| Formula | Symmetry | Method | Remark | Energy per atom referenced to the I$\bar{4}$ atomic arrangement [meV/atom] |
|---|---|---|---|---|
| CuHg$_2$GaSe$_4$ | Aem2, orthorhombic | LDA | doubtful: it includes the strain energy of another functional's geometry | 8.104 |